Calculated properties

tungsten disilicide, step edge parallel to [001] between (110) terraces, C11b structure, unreconstructed, one layer high, from the vicinal (210) surface with terraces 6.8 Å wide by LDA on rescaled PBEsol geometries (remark: the same calculation in r2SCAN+rVV10 missed its lab check) → step formation energy per period 1188 meV, step formation energy per length 152.5 meV/Å
nickel disilicide, non-close-packed step running along [11-2] on the (111) surface, fluorite structure, unreconstructed, Si-Ni-Si trilayer-terminated terraces, single-layer step, vicinal (132) surface, terrace width 7.6 Å, most stable edge termination in PBEsol at mid-range chemical potentials, lowest-coordinated atom 5-fold Si, stoichiometric by RPBE on rescaled PBEsol geometries (remark: the same calculation in r2SCAN+rVV10 missed its lab check) → step formation energy per period 928 meV, step formation energy per length 138.4 meV/Å
NiAl in Pm-3m, step along [1-11] on the (110) surface, unreconstructed, one layer high, from the vicinal (5 4 -1) surface with terraces 10.5 Å wide by RPBE on rescaled PBEsol geometries (remark: the same calculation in r2SCAN+rVV10 missed its lab check) → step formation energy per period 587 meV, step formation energy per length 116.3 meV/Å
Co in P63/mmc, open step along [1-100] on the (0001) surface, unreconstructed, one layer high, from the vicinal (11-26) surface with terraces 3.7 Å wide, mean of two alternating steps by LDA on rescaled PBEsol geometries (remark: the same calculation in r2SCAN+rVV10 missed its lab check) → step formation energy per period 971 meV, step formation energy per length 230.8 meV/Å
ruthenium aluminide in Pm-3m, no. 221, step edge parallel to [1-10] between (110) terraces, unreconstructed single-layer step, vicinal (5 5 -1) surface, terrace width 14.9 Å, second most stable edge termination in PBEsol at mid-range chemical potentials, lowest-coordinated atom Ru (CN 7), deficit of 0.5 Al atoms per period relative to bulk and terraces by RPBE on rescaled PBEsol geometries (remark: the same calculation in r2SCAN+rVV10 missed its lab check) → step formation energy per period (chemical potentials midway between the pure elements' limits) 1417 meV, step formation energy per length (chemical potentials midway between the pure elements' limits) 331.7 meV/Å, step formation energy per period (Ru-rich, at pure Ru's chemical potential) 1102 meV, step formation energy per period (Al-rich, at pure Al's chemical potential) 1732 meV
CoSi2, A step (close-packed, with a square microfacet) on the (111) surface, fluorite structure, unreconstructed, terrace ending in a whole Si-Co-Si layer, one layer high, from the vicinal (223) surface with terraces 15.2 Å wide, second lowest-energy edge termination in PBEsol at midway chemical potentials, whose least coordinated atom is Si with 5 neighbours, stoichiometric by LDA on rescaled PBEsol geometries (remark: the same calculation in r2SCAN+rVV10 missed its lab check) → step formation energy per period 1272 meV, step formation energy per length 340.3 meV/Å
Ta in Im-3m, step along [1-11] on the (110) surface, unreconstructed, one layer high, from the vicinal (3 2 -1) surface with terraces 6.7 Å wide by RPBE on rescaled PBEsol geometries (remark: the same calculation in r2SCAN+rVV10 missed its lab check) → step formation energy per period 472 meV, step formation energy per length 163.1 meV/Å
titanium mononitride in Fm-3m, no. 225, open step (edge ∥ [11-2]) on the (111) surface (N termination), unreconstructed, one layer high, from the vicinal (375) surface with terraces 7.4 Å wide, second lowest-energy edge termination in PBEsol at midway chemical potentials, whose least coordinated atom is N with 2 neighbours, stoichiometric by r2SCAN+rVV10 on rescaled PBEsol geometries (remark: this method missed its lab check; a single point with large forces left, so relaxing it would change the energy; may include a rearrangement that the flat terrace's cell can't make; the unreconstructed terrace may be unstable against steps) → step formation energy per period 1074 meV, step formation energy per length 207.1 meV/Å
molybdenum in Im-3m, no. 229, step along the [01-1] direction, of the type produced by an offcut toward (111), on the (211)-oriented surface, no reconstruction, monolayer-high, from the (433) vicinal surface with 6.3 Å wide terraces by r2SCAN+rVV10 on rescaled PBEsol geometries (remark: this method missed its lab check; depends on the convention for the terraces' area, here their perpendicular projection) → step formation energy per period 316 meV, step formation energy per length 71.0 meV/Å
metallic lead in Fm-3m, no. 225, B step edge (close-packed, triangular microfacet) on the (111) face, no reconstruction, monolayer-high, from the (332) vicinal surface with 16.1 Å wide terraces by LDA on rescaled PBEsol geometries (remark: the same calculation in r2SCAN+rVV10 missed its lab check; not converged with the slab's thickness or the k-mesh) → step formation energy per period 120 meV, step formation energy per length 34.7 meV/Å
metallic rhodium in Fm-3m, no. 225, B step edge (close-packed, triangular microfacet) on the (111) face, no reconstruction, monolayer-high, from the (775) vicinal surface with 14.6 Å wide terraces by DFT (PBEsol) (remark: the same calculation in r2SCAN+rVV10 missed its lab check) → step formation energy per period 520 meV, step formation energy per length 194.8 meV/Å
elemental silver in Fm-3m, no. 225, B step edge (close-packed, triangular microfacet) on the (111) face, no reconstruction, monolayer-high, from the (775) vicinal surface with 15.7 Å wide terraces by LDA on rescaled PBEsol geometries (remark: the same calculation in r2SCAN+rVV10 missed its lab check) → step formation energy per period 264 meV, step formation energy per length 93.4 meV/Å
aluminum in Fm-3m, no. 225, B step edge (close-packed, triangular microfacet) on the (111) face, no reconstruction, monolayer-high, from the (221) vicinal surface with 8.2 Å wide terraces by r2SCAN+rVV10 on rescaled PBEsol geometries (remark: this method missed its lab check) → step formation energy per period 274 meV, step formation energy per length 97.3 meV/Å
scandium trialuminide, non-close-packed step running along [11-2] on the (111) surface, L12 structure, unreconstructed, one layer high, from the vicinal (132) surface with terraces 5.8 Å wide, second lowest-energy edge termination in PBEsol at midway chemical potentials, whose least coordinated atom is Al with 6 neighbours, with 0.33 fewer Sc atoms per period than the crystal and its terraces would have by DFT (PBEsol) (remark: the same calculation in r2SCAN+rVV10 missed its lab check) → step formation energy per period (chemical potentials midway between the pure elements' limits) 1600 meV, step formation energy per length (chemical potentials midway between the pure elements' limits) 160.3 meV/Å, step formation energy per period (Al-rich, at pure Al's chemical potential) 1286 meV, step formation energy per period (Sc-rich, at pure Sc's chemical potential) 1913 meV
molybdenum disilicide, step edge parallel to [1-11] between (110) terraces, C11b structure, unreconstructed, one layer high, from the vicinal (3 2 -1) surface with terraces 9.8 Å wide, second lowest-energy edge termination in PBEsol at midway chemical potentials, whose least coordinated atom is Si with 5 neighbours, with 1 more Si atom per period than the crystal and its terraces would have by LDA on rescaled PBEsol geometries (remark: the same calculation in r2SCAN+rVV10 missed its lab check) → step formation energy per period (chemical potentials midway between the pure elements' limits) 790 meV, step formation energy per length (chemical potentials midway between the pure elements' limits) 175.5 meV/Å, step formation energy per period (Mo-rich, at pure Mo's chemical potential) 1226 meV, step formation energy per period (Si-rich, at pure Si's chemical potential) 354 meV
copper in Fm-3m, no. 225, step edge parallel to [011] between (100) terraces, no reconstruction, monolayer-high, from the (5 -1 1) vicinal surface with 6.3 Å wide terraces by DFT (PBEsol) (remark: the same calculation in r2SCAN+rVV10 missed its lab check) → step formation energy per period 173 meV, step formation energy per length 68.5 meV/Å